According to r2SCAN+U shifted to the HSE06 gap, CsMnN$_3$O$_6$ (R3, No. 146) has a direct-transition absorption onset at α = 1 × 10⁴ cm⁻¹ of 4.14 eV, a calculated offset of the absorption onset above the band gap of 0.08 eV, a direct-transition absorption onset at α = 10 × 10⁴ cm⁻¹ of 4.25 eV, a 589 nm absorption coefficient due to k-conserving transitions of 0.00 per μm and a η$_{max}$ of an ideal 0.5 μm thick solar cell (direct transitions only) of 0.0 %.